DFT results

Q: What does r2SCAN+rVV10 give for polar orthorhombic (Pca21) ZrO2 with Ti on 12.5% of the cation sites ((111) film at 0% biaxial strain, one quasi-random Zr28Ti4O64 cell)?
A: The mean Bader charge on Ti atoms is 2.36 e, the mean Bader charge on Zr atoms is 2.69 e and the mean Bader charge on O atoms is -1.32 e.

Task: estimate the r2SCAN+rVV10 result for monoclinic (P21/c) ZrO2 with Ti on 18.8% of the cation sites (stress-free, one quasi-random Zr26Ti6O64 cell).
Answer: mean Bader charge on Ti atoms 2.34 e, mean Bader charge on Zr atoms 2.68 e and mean Bader charge on O atoms -1.31 e

Task: estimate the r2SCAN+rVV10 result for polar orthorhombic Hf0.5Zr0.5O2 with Ti substituting for 6.25% of the cations (on a (001) polar-phase template at 0% epitaxial strain, in its own energetically favored orientation, one Hf15Zr15Ti2O64 quasirandom configuration).
Answer: mean Bader charge on Ti atoms 2.36 e, mean Bader charge on Hf atoms 2.73 e, mean Bader charge on Zr atoms 2.69 e and mean Bader charge on O atoms -1.34 e

Q: What does r2SCAN+rVV10 give for polar orthorhombic HfO2 with Ti substituting for 6.25% of the cations (on a (111) polar-phase template at +1% epitaxial strain, in its own energetically favored orientation, one Hf30Ti2O64 quasirandom configuration)?
A: The mean Bader charge on Ti atoms is 2.36 e, the mean Bader charge on Hf atoms is 2.73 e and the mean Bader charge on O atoms is -1.35 e.

Q: What does r2SCAN+rVV10 give for titanium-doped HfO2, monoclinic P21/c polymorph, 18.8% cation-site doping (zero stress, one Hf26Ti6O64 special quasirandom structure (SQS))?
A: The mean Bader charge on Ti atoms is 2.35 e, the mean Bader charge on Hf atoms is 2.72 e and the mean Bader charge on O atoms is -1.32 e.

Q: What does r2SCAN+rVV10 give for polar orthorhombic ZrO2 with Ti substituting for 6.25% of the cations ((001) film, +3% biaxial strain, one Zr30Ti2O64 SQS)?
A: The mean Bader charge on Ti atoms is 2.35 e, the mean Bader charge on Zr atoms is 2.69 e and the mean Bader charge on O atoms is -1.33 e.